Simulation summary

HfTa3Nb4 (No. 229), spin-orbit: if heavy by Eliashberg theory (on r2SCAN's linear response, with PBEsol's spin-orbit correction) → coherence length ξ of the defect-free superconductor 15 nm, superconducting gap variation across the Fermi surface (r2SCAN, SOC-corrected where applicable) 18 %, λ⟨ω²⟩ (r2SCAN, with any SOC correction) 288 meV²
Zr8Re (No. 12) by Eliashberg theory (on r2SCAN's linear response, with PBEsol's spin-orbit correction) → coherence length ξ of the defect-free superconductor 56 nm, λ⟨ω²⟩ (r2SCAN, with any SOC correction) 161 meV², logarithmic average phonon frequency ω_log in r2SCAN, including any spin-orbit correction 13.1 meV
ordered Ta2.5Nb0.5Sn (No. 115), spin-orbit: if heavy by Eliashberg theory (on r2SCAN's linear response, with PBEsol's spin-orbit correction) → coherence length ξ of the defect-free superconductor 8 nm, superconducting gap variation across the Fermi surface (r2SCAN, SOC-corrected where applicable) 26 %, λ⟨ω²⟩ (r2SCAN, with any SOC correction) 257 meV²
Ti4TaN3 (No. 166), spin-orbit: if heavy by Eliashberg theory (on r2SCAN's linear response, with PBEsol's spin-orbit correction) → coherence length ξ of the defect-free superconductor 985 nm, λ⟨ω²⟩ (r2SCAN, with any SOC correction) 542 meV²